crystal	space group	method	result
Tl3SmBi2Se6	C2/m	r2SCAN+rVV10 shifted to the HSE06 gap	RI at 589 nm (almost normal to the bc plane) 4.51; refractive index along the b axis at 589 nm 4.52; refractive index at 589 nm at 9° to the c axis 4.73
cobalt palladium arsenide (CoPdAs6)	C2/m	r2SCAN	net spin moment 0.0 μ_B/atom
intermetallic Ag5In2Ga4	C2/m	r2SCAN	electronic density of states at the Fermi level N(EF) 0.32 per eV per atom
Sr2Ge2Sb	P4/mbm	r2SCAN+rVV10	per-atom electron population of the occupied Sb(5p) states 3.7; mean energy of the filled antimony 5p states measured from the Fermi level -2.63 eV
intermetallic MnPdPt2	I4/mmm	r2SCAN	modulus of the Mn atomic spin moment with SO coupling 4.06 μ_B; modulus of the Pd atomic spin moment with SO coupling 0.18 μ_B
thallium strontium uranium bromide (Tl2SrUBr8)	P-1	r2SCAN+U	net magnetization 0.049 T
KB5O7(OH)2·H2O	P21/c	r2SCAN+rVV10 shifted to the HSE06 gap	refractive index along the b axis at 589 nm 1.51; real part of the refractive index at 589 nm with the electric field 6° off the a axis 1.53; refractive index at 589 nm nearly normal to the ab plane 1.57
orthorhombic copper metagermanate	-	r2SCAN+rVV10	stiffness coefficient c11 49.8 GPa; stiffness coefficient c12 33.7 GPa; stiffness coefficient c13 43.9 GPa; stiffness coefficient c22 344 GPa; stiffness coefficient c23 42.1 GPa; stiffness coefficient c33 78.9 GPa